(11-20) CoAl surface (P3m1), film thickness 4.0 Å by r2SCAN → surface formation energy 1.74 J m⁻²
(110) La2ScAg surface (P4mm), film thickness 10.0 Å by HSE06 (remark: doubtful: it includes the strain energy of another functional's geometry) → surface formation energy 0.74 J m⁻²